- neutral complex [Cu(OH)3(H2O)] in water, S = 0 state in square-planar geometry: ωB97M-V/SMD//B3LYP-D4 with 12 explicit outer waters mean total intrinsic atomic orbital charge on the outer waters 0.00 e
- Al3Ti in I4/mmm, freestanding nanowire (growth direction [001], diameter 0.61 nm), D022 structure, 16 atoms per repeat, as Al12Ti4: r2SCAN (remark: partly reconstructed from the ideal cut; magnetic here, unlike the bulk, perhaps spuriously) density of states at the Fermi level 0.178 states/(eV atom)
- Σ33(441) STGB with tilt axis [1-10] in face-centred cubic Au: r2SCAN (remark: not checked against measurements) work of separation to the crystal's plain, relaxed faces 1.71 J/m², work of cleaving the perfect crystal on the boundary's planes 2.07 J/m²
- CH2CHCHCCCH2/IrAl(110) with mixed Al/Ir termination: detailed balance with unit sticking on RPBE//rev-vdW-DF2 (remark: the same calculation in rev-vdW-DF2 missed its lab check on binding energies) log10 of the desorption rate constant in s⁻¹ (200 °C) 1.7, log10 of the desorption rate constant in s⁻¹ (300 °C) 5.0, log10 of the desorption rate constant in s⁻¹ (400 °C) 7.3